Computed values

With r2SCAN+rVV10, we obtain for antifluorite Rb2S (Fm-3m) a gap slope with pressure of 107 meV/GPa, a theoretical gap slope with log volume of -2.00 eV, a theoretical least direct gap slope with log volume of -3.33 eV and a hydrostatic bulk modulus of 18.7 GPa.
With r2SCAN meta-GGA, we obtain for NaNbO2F2 (#14) a gap slope with pressure of 62.4 meV/GPa, a theoretical gap slope with log volume of -2.83 eV, a theoretical least direct gap slope with log volume of -3.44 eV and a hydrostatic bulk modulus of 45.4 GPa.
Calculations on C34H26Co2N8O10 (#2) with r2SCAN+rVV10 yield a gap slope with pressure of -136 meV/GPa, a theoretical gap slope with log volume of 1.68 eV, a theoretical least direct gap slope with log volume of 1.68 eV, a log moment slope with log volume of 0.00 and a hydrostatic bulk modulus of 12.3 GPa.
With r2SCAN+U, we obtain for YMn2AlO2(BO3)2 (Pc) a gap slope with pressure of 2.8 meV/GPa, a theoretical gap slope with log volume of -0.38 eV, a log moment slope with log volume of 0.06 and a hydrostatic bulk modulus of 136 GPa.
With r2SCAN+rVV10, we obtain for C19H16N2OS (#1) a gap slope with pressure of -89.4 meV/GPa, a theoretical gap slope with log volume of 1.04 eV, a theoretical least direct gap slope with log volume of 1.01 eV and a hydrostatic bulk modulus of 11.6 GPa.
With r2SCAN meta-GGA, we obtain for BaY2O4 (#62) a gap slope with pressure of 4.2 meV/GPa, a theoretical gap slope with log volume of -0.52 eV, a theoretical least direct gap slope with log volume of -0.52 eV and a hydrostatic bulk modulus of 124 GPa.
Calculations on C3H5N5O3Zn (Cc) with r2SCAN+rVV10 yield a gap slope with pressure of -45.8 meV/GPa, a theoretical gap slope with log volume of 1.46 eV, a theoretical least direct gap slope with log volume of 1.06 eV and a hydrostatic bulk modulus of 31.9 GPa.
Calculations on NaLi3(NH2)4 (I-4) with r2SCAN meta-GGA yield a gap slope with pressure of 115 meV/GPa, a theoretical gap slope with log volume of -2.60 eV, a theoretical least direct gap slope with log volume of -2.79 eV and a hydrostatic bulk modulus of 22.6 GPa.
Calculations on Cs2TaCl6 (#225) with r2SCAN+rVV10 yield a gap slope with pressure of -49.9 meV/GPa, a theoretical gap slope with log volume of 0.79 eV, a theoretical least direct gap slope with log volume of 0.21 eV, a log moment slope with log volume of 0.03 and a hydrostatic bulk modulus of 15.9 GPa.
With r2SCAN+rVV10, we obtain for BaScSe3 (#12) a gap slope with pressure of -35.1 meV/GPa, a theoretical gap slope with log volume of 1.21 eV, a theoretical least direct gap slope with log volume of 0.68 eV and a hydrostatic bulk modulus of 34.5 GPa.
Calculations on Ba3GaS4Br (Pnma) with r2SCAN+rVV10 yield a gap slope with pressure of -1.4 meV/GPa, a theoretical gap slope with log volume of 0.06 eV, a theoretical least direct gap slope with log volume of 0.06 eV and a hydrostatic bulk modulus of 44.3 GPa.
With r2SCAN meta-GGA, we obtain for Ag3AsS3 (R3c) a gap slope with pressure of -86.9 meV/GPa, a theoretical gap slope with log volume of 2.61 eV, a theoretical least direct gap slope with log volume of 0.80 eV and a hydrostatic bulk modulus of 30.0 GPa. As measured, Ag3AsS3 (R3c) has a bulk modulus of 36.8 GPa (proustite, single crystal, 298 K, adiabatic).
With r2SCAN meta-GGA, we obtain for Ca2PdO4 (Pbam) a gap slope with pressure of 0.3 meV/GPa, a theoretical gap slope with log volume of -0.04 eV, a theoretical least direct gap slope with log volume of -0.54 eV and a hydrostatic bulk modulus of 125 GPa.
Calculations on Ag2ScAsSe4 (Imma) with r2SCAN meta-GGA yield a gap slope with pressure of -24.0 meV/GPa, a theoretical gap slope with log volume of 1.70 eV, a theoretical least direct gap slope with log volume of 0.58 eV and a hydrostatic bulk modulus of 70.7 GPa.
Calculations on CoTi(PO4)2 (#2) with r2SCAN+U yield a gap slope with pressure of -13.8 meV/GPa, a theoretical gap slope with log volume of 0.82 eV, a theoretical least direct gap slope with log volume of 0.79 eV, a log moment slope with log volume of -0.01 and a hydrostatic bulk modulus of 59.3 GPa.
Calculations on (O2)SnF5 (#5) with r2SCAN+rVV10 yield a gap slope with pressure of -24.2 meV/GPa, a theoretical gap slope with log volume of 0.55 eV, a theoretical least direct gap slope with log volume of 0.52 eV, a log moment slope with log volume of 0.21 and a hydrostatic bulk modulus of 22.7 GPa.